First-principles data

* BaLa3Ti4O12 [P1, triclinic]: r2SCAN+U root-mean-square displacement of Ba along one axis at 298 K 0.073 Å, root-mean-square displacement of La along one axis at 298 K 0.079 Å, root-mean-square displacement of Ti along one axis at 298 K 0.061 Å, root-mean-square displacement of O along one axis at 298 K 0.086 Å
* Li2O2 [Pnma]: DFT-r2SCAN root-mean-square displacement of Li along one axis at 298 K 0.107 Å, root-mean-square displacement of O along one axis at 298 K 0.091 Å
* TlTi2(PO4)3 [R-3c]: DFT-r2SCAN root-mean-square displacement of Tl along one axis at 298 K 0.162 Å, root-mean-square displacement of Ti along one axis at 298 K 0.065 Å, root-mean-square displacement of P along one axis at 298 K 0.066 Å, root-mean-square displacement of O along one axis at 298 K 0.104 Å
* I-Cu2WS4 [I-42m]: r2SCAN+rVV10 root-mean-square displacement of Cu along one axis at 298 K 0.124 Å, root-mean-square displacement of W along one axis at 298 K 0.090 Å, root-mean-square displacement of S along one axis at 298 K 0.115 Å
* CaTi(SO4)3 [R3c, rhombohedral]: DFT-r2SCAN root-mean-square displacement of Ca along one axis at 298 K 0.101 Å, root-mean-square displacement of Ti along one axis at 298 K 0.076 Å, root-mean-square displacement of S along one axis at 298 K 0.088 Å, root-mean-square displacement of O along one axis at 298 K 0.129 Å
* Zn2Ge2AsP3 [C2, monoclinic]: DFT-r2SCAN root-mean-square displacement of Zn along one axis at 298 K 0.097 Å, root-mean-square displacement of Ge along one axis at 298 K 0.081 Å, root-mean-square displacement of As along one axis at 298 K 0.082 Å, root-mean-square displacement of P along one axis at 298 K 0.082 Å
* Sr4N2HBr [R-3m]: DFT-r2SCAN root-mean-square displacement of Sr along one axis at 298 K 0.092 Å, root-mean-square displacement of N along one axis at 298 K 0.098 Å, root-mean-square displacement of H along one axis at 298 K 0.189 Å, root-mean-square displacement of Br along one axis at 298 K 0.109 Å
* Fe(SeO3)F [P2_1/c, monoclinic]: r2SCAN+U root-mean-square displacement of Fe along one axis at 298 K 0.082 Å, root-mean-square displacement of Se along one axis at 298 K 0.084 Å, root-mean-square displacement of O along one axis at 298 K 0.105 Å, root-mean-square displacement of F along one axis at 298 K 0.101 Å
* PbAs2O6 [P-31m]: DFT-r2SCAN root-mean-square displacement of Pb along one axis at 298 K 0.097 Å, root-mean-square displacement of As along one axis at 298 K 0.063 Å, root-mean-square displacement of O along one axis at 298 K 0.080 Å
* KNd2CuS4 [Cmcm, orthorhombic]: DFT-r2SCAN root-mean-square displacement of K along one axis at 298 K 0.145 Å, root-mean-square displacement of Nd along one axis at 298 K 0.086 Å, root-mean-square displacement of Cu along one axis at 298 K 0.119 Å, root-mean-square displacement of S along one axis at 298 K 0.097 Å
* CaMgAg [Pnma, orthorhombic]: DFT-r2SCAN root-mean-square displacement of Ca along one axis at 298 K 0.119 Å, root-mean-square displacement of Mg along one axis at 298 K 0.120 Å, root-mean-square displacement of Ag along one axis at 298 K 0.122 Å